Task: estimate the r2SCAN molecular dynamics result for the recoil ejection of Cl from the surface of pristine Al(111) after an uptake of 1.2 Cl atoms nm⁻² (kick along the outward normal to the Cl atom, which has 1 Cl-Al bond to the surface and is outermost, 0.83 nm² cell at 0 K, one trajectory after a recoil of 4.799 eV) (remark: the fragment may still share charge with the slab where its flight was stopped).
Answer: rise of the Cl (at 104.15 fs) 3.54 Å

Q: What does r2SCAN molecular dynamics give for the recoil ejection of Cl from the surface of rearranged form of bare β-Ga2O3(010), then modified (O replaced by 2 Cl: 0.7 per nm²) (kick along the outward normal to the Cl atom, which has 2 Cl-Ga bonds to the surface and is outermost, 1.37 nm² cell at 0 K, one trajectory after a recoil of 5.854 eV)?
A: The rise of the Cl (at 98.21 fs) is 3.57 Å.